r2SCAN+rVV10 run on Ag2CoGe2Te5 (P21) finished: energy of formation = 0.01 eV/atom
r²SCAN run on copper scandium oxide Cu5ScO4 (P2_1/c) finished: energy of formation = -1.27 eV/atom